Calculated properties

[PET-OMat-S (machine-learned potential)] rhombohedral Hg5SSe4 in R3m: heat of formation = -0.18 eV per atom
[GGA-PBE] rutile germanium dioxide in P42/mnm, P = 4.5 GPa (remark: doubtful): lowest optical-branch frequency at the BZ center (negative for an imaginary mode) = 137.7 cm-1